Calculated properties

Q: What does r2SCAN ΔSCF on r2SCAN+rVV10 geometries give for a surface Ru atom (bonded to 6 Al and 4 Ru, and to Cl of the adsorbate; 0.1 Å above the adsorbate-free surface's top heavy atom) beside reacted HCl (split into Cl (on Al and Ru) and H (on Ru)) on RuAl(110) (clean surface) (at a coverage of 1.00/nm²) (remark: its lab check passed, but had no case like this; other products may be lower)?
A: The ΔBE(Ru 3d5/2) vs. the substrate peak is 0.00 eV, the Ru 3d5/2 core-level shift excluding final-state screening, relative to the same line of the substrate is 0.13 eV and the Ru 3d5/2 core-level shift from the substrate line (final-state part only) is -0.13 eV.